{"formula": "RhCl(PF3) on O-precovered Rh(111) (6.0 O/nm²)", "case": "periodic surface cell of 1.01 square nanometres", "xc": "rev-vdW-DF2", "shortest bond from adsorbate Rh to surface Rh [Å]": 2.48, "shortest bond from adsorbate Cl to surface Rh [Å]": 2.40, "Rh-Cl bond length within the adsorbate [Å]": 2.38, "Rh-P bond length within the adsorbate [Å]": 2.15, "longest F-P bond length within the adsorbate [Å]": 1.57}